First-principles data

With r2SCAN, we obtain for Ni8GeSi7 (Cm, #8) (-1.6% biaxial strain parallel to (001)) (remark: doubtful) an energy relative to the unstrained cell of 5.558 meV/atom.
With PBEsol, we obtain for cubic BP (-1.2% biaxial strain parallel to (110)) an energy relative to the unstrained cell of 4.777 meV/atom and a mean in-plane stress, positive in tension of -5.493 GPa.
With PET-OMAD-S (machine-learned potential), we obtain for WTi4C5 (R-3m, #166) (+3% biaxial strain in (10-10), no Poisson relaxation) an energy relative to the unstrained cell of 32.81 meV/atom and a mean in-plane stress, positive in tension of 16.35 GPa.
Calculations on cubic BaTiO3 (+1.5% [111] uniaxial strain) with LDA yield an energy relative to the unstrained cell of 2.887 meV/atom and a uniaxial stress, positive in tension of 4.960 GPa.
Calculations on wurtzite GaSb (P63mc) (-2% biaxial strain in the (10-10) plane) with r2SCAN yield an energy relative to the unstrained cell of 8.883 meV/atom and a mean in-plane stress, positive in tension of -2.579 GPa.
Calculations on Ti3MoSi3Ge (Pm) (+2% biaxial strain in the (001) plane, other dimensions held) with PET-MAD-S 1.6 (machine-learned potential) yield an energy relative to the unstrained cell of 10.36 meV/atom and a mean in-plane stress, positive in tension of 5.236 GPa.
Calculations on In5GaPAs5 (P3m1) (-0.75% biaxial strain in the (0001) plane) with PBEsol yield an energy relative to the unstrained cell of 1.209 meV/atom and a mean in-plane stress, positive in tension of -0.941 GPa.
With PBEsol, we obtain for HfZr2TiO8 (P2/m) (-1% biaxial strain in the (001) plane) an energy relative to the unstrained cell of 2.227 meV/atom and a mean in-plane stress, positive in tension of -2.965 GPa.
Calculations on A-type Lu2O3 (P-3m1) (+1.5% biaxial strain in the (0001) plane) with PET-OMat-S (machine-learned potential) yield an energy relative to the unstrained cell of 5.214 meV/atom and a mean in-plane stress, positive in tension of 4.283 GPa.
Calculations on KSrCO3F (P-6m2) (+2% biaxial strain in the (0001) plane, other dimensions held) with PBE yield an energy relative to the unstrained cell of 3.664 meV/atom and a mean in-plane stress, positive in tension of 2.006 GPa.
With PET-OMat-S (machine-learned potential), we obtain for CoNi3B2 (Fmm2, #42) ([001] axis strained by +3%, remaining dimensions unchanged) an energy relative to the unstrained cell of 9.771 meV/atom and a uniaxial stress, positive in tension of 11.58 GPa.
With PET-OMat-S (machine-learned potential), we obtain for rock-salt HfN (Fm-3m) (+1.2% biaxial strain in the (001) plane) an energy relative to the unstrained cell of 5.847 meV/atom and a mean in-plane stress, positive in tension of 6.499 GPa.
Calculations on hexagonal-diamond Ge (P63/mmc) (-0.75% uniaxial strain along [11-20]) with PBEsol yield an energy relative to the unstrained cell of 0.560 meV/atom and a uniaxial stress, positive in tension of -0.982 GPa.
Calculations on WMo2Si6 (C222, #21) (-1.6% [001] uniaxial strain) with r2SCAN yield an energy relative to the unstrained cell of 4.258 meV/atom and a uniaxial stress, positive in tension of -6.403 GPa.
With PET-MAD-S 1.6 (machine-learned potential), we obtain for Mo3Si5C8 (P3m1, #156) (+0.75% biaxial strain parallel to (0001)) an energy relative to the unstrained cell of 1.704 meV/atom and a mean in-plane stress, positive in tension of 3.215 GPa.
Calculations on NaNO2 (Imm2) (+0.8% uniaxial strain along [001]) with MACE-MPA-0+D3(BJ) (machine-learned potential) yield an energy relative to the unstrained cell of 0.178 meV/atom and a uniaxial stress, positive in tension of 0.524 GPa.